La5 Si1 Te4 (space group I4/m, #87), barium-on-lanthanum substitution (next to 2 Si and 4 Te), substituted fraction x = 1/20 by r²SCAN+SOC (remark: doubtful: it includes the strain energy of another functional's geometry) => substitution energy E_sub 0.20 eV
As1 In4 N3 (space group P3m1, #156), neutral nitrogen monovacancy (site 1 of 3), relative to the pure elements, supercell of 32 atoms by r²SCAN+D3(BJ)-ATM => formation enthalpy 1.63 eV
ordered In0.4Ga0.6P0.8As0.2 (space group Cm, #8), (010) surface, 6.0 Å thick layer by MS-PBEl (remark: doubtful: it includes the strain energy of another functional's geometry) => surface energy σ 0.65 J/m^2
MgZr2Ti (space group P4/mmm), (110) surface, 6.4 Å film by DFT (PBEsol) => work function Φ 3.70 eV
Au5Cu3 (space group Cmmm), Cd substituting for Au (site 1 of 3), 1 in 20 by r2SCAN meta-GGA => average distance from the impurity site to the 12 nearest atoms 2.839 angstrom, per-atom volume change ΔV/V_0 0.280 %
Al1 Pt1 Ta1 (space group F-43m, #216), (110) surface, 10.6 Å thick layer by HSE03 => computed E_gap 0.00 eV
Pb3 S2 Se1 (space group P21/m, #11) by LAK (remark: doubtful) => m_e* 0.19 m_e
TaMoO4 (space group Cmmm), (100) surface, 10.4 Å film by r2SCAN meta-GGA => surface energy σ 1.01 J/m^2
MgScMoO4 (space group Imma), Ta substituting for Mo, 25% Ta by r2SCAN meta-GGA => N(E) within ~0.4 eV of E_F 0.356 states/eV per atom
Ir1 Si3 Th1 (space group I4mm, #107), (100) surface, 8.5 Å thick layer by HSEsol => work function Φ 4.16 eV
Ga2Al2AsSb3 (space group C2), Si substituting for As, 1 in 4 by r2SCAN meta-GGA => unit-cell parameter a 13.52 angstrom, unit-cell parameter b 6.018 angstrom, unit cell dimension c 6.019 angstrom, average distance from the impurity site to the 4 nearest atoms 2.433 angstrom, per-atom volume change ΔV/V_0 -0.139 %
ordered Al0.4Ga0.6P0.4As0.6 (space group Cm, #8) by DFT (PBEsol) => directionally averaged hole effective mass (harmonic mean) 0.318 m_e, mixing enthalpy with respect to Imm2 Al5P2As3 and Imm2 Ga5P2As3 1.683 meV per atom
CaYSc2Se4 (space group P2/m), Pb substituting for Ca, 1 in 4 by r2SCAN meta-GGA => unit-cell parameter a 6.952 angstrom, unit-cell parameter b 3.988 angstrom, unit cell dimension c 6.937 angstrom, average distance from the impurity site to the 6 nearest atoms 2.963 angstrom, per-atom volume change ΔV/V_0 1.257 %
Ag5 Au7 (space group C2/m, #12), indium-on-silver substitution (next to 5 Ag and 7 Au), substituted fraction x = 1/15 by TM (remark: doubtful: it includes the strain energy of another functional's geometry) => substitution energy E_sub -0.48 eV
Mg1 O6 Si2 Sn1 (space group R3, #146), two-dimensional (2D) nanosheet, thickness of 2 layers by rev-vdW-DF2 (remark: doubtful) => E_vac − E_CBM 1.57 eV
Ca2 Ru1 Zn6 (space group P-3m1, #164), (0001) surface, 5.8 Å thick layer by SG4 (remark: doubtful: it includes the strain energy of another functional's geometry) => surface energy σ 0.99 J/m^2